{"formula": "CsCl-type RuSi", "case": "Pb substitutional on Ru (PbRu), dopant: Pb, 6.25%", "xc": "r2SCAN+SOC", "density of states N(E) averaged over approximately EF ± 0.4 eV [states/eV per atom]": 0.298}
{"formula": "HfTeHI", "sg": "R3m", "case": "ultrathin sheet, N = 2 layers", "xc": "LDA", "electron effective mass [m0]": 0.99}